First-principles data

DFT-r2SCAN predicts that LaPtSi (space group I41md) has a minimum Pt–Si interatomic distance of 2.45 Å and a minimum La–Pt interatomic distance of 3.19 Å.
r2SCAN+rVV10 gives orthorhombic RbLiAg2Cl4 (space group No. 23) a minimum Li–Cl interatomic distance of 2.35 Å, a minimum Ag–Cl interatomic distance of 2.47 Å and a minimum Rb–Cl interatomic distance of 3.25 Å.
DFT-r2SCAN gives monoclinic PtAu2F8 (space group No. 14) a minimum Pt–F interatomic distance of 1.95 Å and a minimum Au–F interatomic distance of 2.00 Å.
DFT-r2SCAN predicts that tetragonal La2NiRhB2N2 (space group No. 115) has a minimum B–N interatomic distance of 1.46 Å, a minimum Ni–B interatomic distance of 2.18 Å, a minimum Rh–B interatomic distance of 2.18 Å and a minimum La–N interatomic distance of 2.54 Å.
DFT-r2SCAN gives orthorhombic EuZn2 (space group No. 74) a NN Zn–Zn separation of 2.63 Å and a minimum Eu–Zn interatomic distance of 3.13 Å.
r2SCAN+rVV10 predicts that trigonal La3Se2S (space group No. 164) has a minimum La–S interatomic distance of 2.94 Å and a minimum La–Se interatomic distance of 3.03 Å.
DFT-r2SCAN gives monoclinic YCuSnS3 (space group No. 11) a minimum Cu–S interatomic distance of 2.33 Å, a minimum Sn–S interatomic distance of 2.68 Å and a minimum Y–S interatomic distance of 2.74 Å.
r2SCAN+rVV10 gives triclinic C20H36NiS8 (space group No. 2) a minimum C–H interatomic distance of 1.09 Å, a NN C–C separation of 1.40 Å, a minimum C–S interatomic distance of 1.70 Å and a minimum Ni–S interatomic distance of 2.11 Å.